First-principles data

r²SCAN+rVV10 predicts that 1T'-tantalum ditelluride [C2/m] (no spin) has a theoretical density of 9.04 g/cm³, a cohesive energy per atom of 4.88 eV atom⁻¹ and a N(EF) of 0.342 per eV per atom. When TaTe2 (C2/m) is measured, the density is 9.4 g/cm³. r²SCAN+rVV10 gives Cr₂GeTe₃ [P2₁/m] a theoretical density of 6.16 g/cm³, an E_compound − E_competing phases of 32 meV per atom, a cohesive energy per atom of 3.52 eV atom⁻¹ and a N(EF) of 0.25 per eV per atom. r²SCAN gives zirconium germanate [I4₁/a] a theoretical density of 6.02 g/cm³, an E_compound − E_competing phases of -15 meV per atom and a cohesive energy per atom of 6.29 eV atom⁻¹. r²SCAN predicts that HfMn₂C₂ [P1̄] has a theoretical density of 9.18 g/cm³, an E_compound − E_competing phases of 69 meV per atom, a cohesive energy per atom of 6.02 eV atom⁻¹ and a N(EF) of 0.35 per eV per atom. rev-vdW-DF2 gives InGeTe [R3̄m] a theoretical density of 5.51 g/cm³, an E_compound − E_competing phases of 32 meV per atom and a N(EF) of 0.03 per eV per atom. r²SCAN gives RbLuSb2O7 [Imma] a theoretical density of 7.00 g/cm³, an E_compound − E_competing phases of 64 meV per atom and a cohesive energy per atom of 4.88 eV atom⁻¹. r²SCAN+U predicts that t-lithium manganese(III) oxide has a theoretical density of 4.22 g/cm³ and an E_compound − E_competing phases of 17 meV per atom. Experiment gives LiMnO2 (orthorhombic, Pmmn) a density of 4.2 g/cm³. r²SCAN predicts that HfFeNi₄ [F4̄3m] has a theoretical density of 10.48 g/cm³, an E_compound − E_competing phases of 86 meV per atom, a cohesive energy per atom of 5.22 eV atom⁻¹ and a N(EF) of 0.42 per eV per atom. r²SCAN+rVV10 gives Mg4SnO5 [P21/c] a theoretical density of 4.19 g/cm³, an E_compound − E_competing phases of 45 meV per atom and a cohesive energy per atom of 5.17 eV atom⁻¹. r²SCAN+U predicts that InTiO₃ [P3̄] has a theoretical density of 5.05 g/cm³ and an E_compound − E_competing phases of 54 meV per atom. r²SCAN+rVV10 predicts that NaMgAlIrO₆ [R3] has a theoretical density of 5.75 g/cm³, an E_compound − E_competing phases of 54 meV per atom and a cohesive energy per atom of 5.16 eV atom⁻¹. r²SCAN+rVV10 predicts that Na2MoO3(O2) [P1] (no spin) has a theoretical density of 3.68 g/cm³ and a cohesive energy per atom of 4.62 eV atom⁻¹.